Simulation summary

[SG4] WMoRu3Co3 (No. 187): density of states within about 0.4 eV of the Fermi energy = 0.958 states/eV per atom
[r²SCAN] (100) NaAgF2 surface (No. 12), 8.2 Å film: valence band maximum below the vacuum level = 6.0 eV
[r²SCAN] (11-20) diniobium carbide surface (No. 164), 4.7 Å film: surface energy σ = 3.1 J/m²
[GGA-PBEsol] V6CoRh (Pm-3): formation energy = -0.3 eV atom⁻¹
[r²SCAN+D3(BJ)+SOC] RhCu2Zn5 (No. 12), point defect Rh(Zn)^0 (next to 4 Rh and 8 Zn), 32-atom cell, from the pure elements (remark: doubtful: it includes the strain energy of another functional's geometry): defect formation energy = -0.2 eV
[HSE] stannite-type Cu2HgSiTe4, point defect Ga(Cu), 1 in 8: computed widest band gap in the vicinity of the Fermi level = 0.562 eV, computed HOMO-LUMO energy gap ΔE_HL = 0.000 eV
[GGA-PBEsol] Zr2Ru3In (No. 123), point defect v(Zr)^0, 24-atom cell, from the pure elements: defect formation energy = 5.5 eV
[r²SCAN+SOC] RuTlF6 (No. 166): highest spin moment of any atom = 2.174 Bohr magnetons, largest absolute orbital contribution to an atom's magnetic moment = 0.030 Bohr magnetons
[r²SCAN] MnGaGe (No. 139): density of states within about 0.2 eV of the Fermi energy = 0.522 states/eV per atom, spin polarization ratio near the Fermi energy = -20.49 %, highest spin moment of any atom = 3.272 Bohr magnetons; vs experiment: MnGaGe (Cu2Sb type, P4/nmm): ordered moment 1.66 μB (for Mn, M(I) site)
[LAK] MgRuFeP2 (No. 119), point defect Fe(Mg)^0, 25-atom cell (remark: doubtful): density of states within about 0.4 eV of the Fermi energy = 0.462 states/eV per atom, spin polarization ratio near the Fermi energy = -12.21 %, total magnetic moment per cell = 5.858 Bohr magnetons, highest spin moment of any atom = 3.361 Bohr magnetons
[rVV10] HfTaS2Te2 (No. 156): density of states within about 0.4 eV of the Fermi energy = 0.475 states/eV per atom
[rVV10] MnSeF (No. 156): V/N = 18 Å^3/atom
[r²SCAN] FeNiZn2 (P4mm): density of states within about 0.4 eV of the Fermi energy = 0.451 states/eV per atom, spin polarization ratio near the Fermi energy = -37.05 %, highest spin moment of any atom = 2.942 Bohr magnetons
[GGA-PBEsol] Sm2O2S (P-3m1), (10-11) surface, 8.9 Å film: surface energy σ = 1.4 J/m²
[HSE] (010) Y2Fe2CSn2 surface (No. 12), 10.1 Å film (remark: doubtful): WF = 4.1 eV
[HSE] Sc2NbVO8 (No. 38): strong optical absorption onset E_onset at 10 μm⁻¹ = 5.473 eV, power reflection coefficient at 589 nm = 10.66 %, RI at 589 nm = 1.970, extinction coefficient k at 589 nm = 0.000, RI at 193 nm = 2.342, extinction coefficient k at 193 nm = 0.647